First-principles data

formula, symmetry, case, theory, remark, result
tetragonal Ru2Al3 intermetallic, "I4/mmm, no. 139", "V_Al–S complex, most favorable of the nonequivalent Al sites, S surrounded by 4 Ru and 5 Al, counting the cost of creating the vacancy, chemical potentials of S from gaseous S2 and of Al from its elemental phase", RPBE on rescaled r²SCAN geometries, not checked against measurements, solution energy without ZPE correction 0.35 eV; energy of dissolution (r2SCAN ZPVE included) 0.39 eV
amorphous In-Ga-Zn oxide (In:Ga:Zn = 1:3:6), -, "O atom (bonded to 2 Ga and 2 Zn; to 1 Ga and 2 Zn without the defect; 2.69 Å from the defect) at an O vacancy (charge +2; the missing O was bonded to 1 Ga and 3 Zn; nearest metals Zn at 2.0 Å, Zn at 2.0 Å, Ga at 2.2 Å, Zn at 2.8 Å and Ga at 3.0 Å)", HSE06 on r²SCAN geometries, such values missed their lab check; a learned potential made the glass; includes a lasting rearrangement of the glass, ¹⁷O C_Q 2.46 MHz
(001)-oriented monoclinic HfO2 after surface hydroxylation (7.6 × 10¹⁴ OH/cm² in bridging sites), -, "O atom (in C4H13HfN2O; bonded to H and Hf, and to Hf of the surface) of the adsorbed product of the step O-Hf(NMe2)3* + H2O → O-Hf(NMe2)2(OH)* + HNMe2 (earlier: Hf(NMe2)4 binds at O-H and loses NMe2 as HNMe2), θ = 0.95 nm⁻²", r²SCAN ΔSCF on r²SCAN+rVV10 geometries, "its lab check passed, but had no case like this; the product may have lower forms", "O 1s core ionization energy (relative to the vacuum level of the surface with no adsorbate, calibrated using one experimental peak) 536.93 eV; oxygen 1s core-electron binding energy shift (ΔCEBE) from the same level in the substrate 1.63 eV; O 1s CLS in the initial-state approximation, relative to the substrate peak 0.53 eV; O 1s final-state shift vs. the substrate line 1.10 eV"
zincite (ZnO), -, "iridium-on-zinc substitution (Ir_Zn), charge 0, spin 3/2, about C3v symmetry, nucleus: O with 4 Zn at 1.96 to 1.98 Å, 5.02 Å from the atom with the most spin, mean of 6 alike", r²SCAN on HSE06 geometries, "the sign means little, as η is near 1", e²qQ/h for ¹⁷O 0.16 MHz
amorphous InGaZnO4 with 6.9 OH per nm², -, "band of the skeletal bend at N bonded to two C and Si (mixed with the skeletal bend at SiH2 bonded to N and O; N-Si stretch of SiH2 bonded to N and O; the 2nd highest in wavenumber of 3 such; one mode per cell) at the reacting site before the step O-SiH2(NEt2)* + H2O → O-SiH2(OH)* + HNEt2 (earlier: SiH2(NEt2)2 binds at O-H and loses NEt2 as HNEt2), 1.2 nm² cell", PBEsol, "not checked against measurements; one small patch, and a learned potential made the glass; rough, from few k-points", in-plane infrared intensity I_x + I_y per cell 8.3 km/mol
anatase TiO2, I41/amd, "Al on Ti's site next to F on O's site, charge +1, spin 1/2, about C1 symmetry, nucleus: O with 3 Ti at 1.92 to 1.99 Å, 2.73 Å from the atom with the most spin", r²SCAN on HSE06 geometries, "a lower, rearranged state exists", e²qQ/h for ¹⁷O -1.00 MHz; net spin within the atom's Voronoi cell 0.046 electrons
(111)-oriented germanium in which every top surface atom carries one H atom, -, "etch step (*Ge)SiHCl2 + HCl(g) → *GeH + SiHCl3(g) (HCl breaking the last Si-Ge back bond), 1.25 nm² surface cell", rev-vdW-DF2//r²SCAN+rVV10, r2SCAN+rVV10 missed its lab check on barriers, "barrier height ΔE‡ above the adsorbed pre-reaction complex 1.41 eV; energy of the transition state with respect to the infinitely separated reactants 1.20 eV; energy barrier for the back reaction from the adsorbed product complex 1.83 eV; overall activation energy (maximum energy rise from any state to any later state, desorption included) 1.41 eV"
amorphous Ga-Zn oxide (Ga:Zn = 5:1), -, "O atom (bonded to 2 Ga and 2 Zn at 1.85 to 2.48 Å), defect-free, quenched sample 6", HSE06 on r²SCAN geometries, such values missed their lab check; a learned potential made the glass, ¹⁷O C_Q 4.89 MHz
non-crystalline Ga-Zn oxide of metal composition Ga:Zn = 1:1, -, "Ga atom (bonded to 4 O at 1.82 to 1.88 Å) (the lower in coupling of 2 such), quenched sample no. 3, free of defects", HSE06 on r²SCAN geometries, "such values missed their lab check; a learned potential made the glass; the sign means little, as η is near 1", ⁷¹Ga quadrupole coupling C_Q (eQV_zz/h) -12.8 MHz
"CoO (100) surface, no adsorbates", -, "reaction Co(Me2amd)* + H(Me2amd)(g) → Co(Me2amd)2* + H* (on O) (Me2amd = N,N'-dimethylacetamidinate) at a top Co atom (originally bonded to 5 O), 1.42 nm² surface cell", HSE06-D3(BJ)//r²SCAN+rVV10, not checked against measurements; a state may be metastable; crowded by its periodic images; includes a rearrangement of the surface, reaction energy ΔE for taking up the ligand -1.10 eV
outdiffusion of fluorine at the ZrSi2(021) surface with Si termination, -, "axes c < a < b, 1.6 F atoms/nm², from its most stable site 2.58 to 5.16 Å deep to that up to 2.58 Å deep", r²SCAN+rVV10 on rescaled rev-vdW-DF2 geometries, not checked against measurements; the saddle leads to a state with a displaced host atom, overall activation barrier E_a (not ZPE-corrected) 0.41 eV
rhombohedral BaTiO3, R3m, interstitial Pt, r²SCAN, the spin is unsure; a lower state may be missing, "number of unpaired spins in charge state +5 3; number of unpaired spins in charge state +4 2; number of unpaired spins in charge state +3 1; number of unpaired spins in charge state +2 0.0; number of unpaired spins in charge state +1 1; Pt site-projected magnetic moment inside the PAW augmentation sphere, defect charge +5 0.85 μB"
amorphous indium gallium zinc oxide with an atomic ratio of In:Ga:Zn = 1:2:1, -, "O atom (bonded to 1 In and 2 Zn; 2.71 Å from the defect) at interstitial H (charge -1; as a hydroxyl; nearest metals Ga at 2.5 Å, In at 2.7 Å, In at 3.0 Å, Ga at 3.1 Å and Zn at 3.1 Å)", r²SCAN, "not checked against measurements; a learned potential made the glass; it may ionize in a larger cell; metals trap two of the electrons, and in HSE06 such forms are almost never as stable as charge +1; without the cell's charged background, about 0.2 eV higher per unit of positive charge; with the core hole its sign may differ", "initial-state ΔBE(O 1s) vs. the O mean in the defect-free film -0.40 eV; initial-state contribution to the O 1s binding energy shift, referenced to the same atom with no defect present -0.13 eV"
gaseous AlMe2(OtBu), -, name: (tert-butoxo)dimethylaluminium, binary-encounter-Bethe (BEB) theory on G0W0 levels//ωB97X-D3(BJ), not checked against measurements, "k_ion (Maxwellian electrons, k_BT = 2 eV) 4.3e-16 m³/s; k_ion (Maxwellian electrons, k_BT = 3 eV) 3.9e-15 m³/s; k_ion (Maxwellian electrons, k_BT = 5 eV) 2.8e-14 m³/s; k_ion (Maxwellian electrons, k_BT = 10 eV) 1.6e-13 m³/s"
A-La2O3, -, "zirconium–silicon complex (Zr_La–Si_La), charge +2, atom: Zr with 6 O at 2.10 to 2.20 Å, part of the defect", PBEsol ΔSCF on r²SCAN geometries, "such values missed their lab check, which had only other elements", Zr 3d BE shift referenced to the zirconium-on-lanthanum defect with charge +1 0.10 eV
transition state for the oxidative addition reaction PtCl2(CO) + HF → PtHCl2F(CO) in the gas phase, -, along the singlet reaction coordinate, ωB97X-D3(BJ), -, breaking fluorine–hydrogen bond distance 1.52 Å; Mayer bond order of the breaking F–H bond 0.24; d(Pt–F) of the forming bond 1.98 Å; Pt–F Mayer bond order (forming bond) 0.56; d(Pt–H) of the forming bond 1.57 Å; Pt–H Mayer bond order (forming bond) 0.71